[PBEsol] WV2HfN2(110) surface (space group P4mm), 8.7 Å thick: vacuum work function = 3.83 eV
[HISS] Ir4TiSc3(110) surface (space group P4/mmm), 10.9 Å thick: vacuum work function = 4.23 eV
[LAK] BiOsSe(100) surface (space group P21/c), 12.0 Å thick (remark: doubtful): vacuum work function = 4.39 eV
[HSE06] Sc5S2 (space group C2/c), (001) surface, 6.2 Å film: vacuum work function = 3.30 eV
[rMS-RPBEl] AgPt(010) surface (space group Pmmn), 7.1 Å thick: vacuum work function = 4.96 eV
[PBEsol] Au2Pd6Pt(100) surface (space group C2/m), 8.3 Å thick: vacuum work function = 5.13 eV
[r2SCAN+D3(BJ)] TiHfSe2Te2 (space group Cm), isolated sheet, number of layers: 3: vacuum work function = 5.10 eV
[LDA] GaFe2Ti(110) surface (space group Fm-3m), 4.1 Å thick: vacuum work function = 4.47 eV
[PBEsol] Be2Hf (space group P6/mmm), (11-20) surface, 7.5 Å film: vacuum work function = 4.35 eV
[HSE06] HfTa5Mo4 (space group P4/mmm), (110) surface, 4.5 Å film: vacuum work function = 4.49 eV
[PBEsol] ScAl2Si2 (space group P-3m1), (0001) surface, 18.5 Å film: vacuum work function = 4.16 eV
[GAM] Al2Ag2La(100) surface (space group P4/nmm), 6.6 Å thick: vacuum work function = 3.43 eV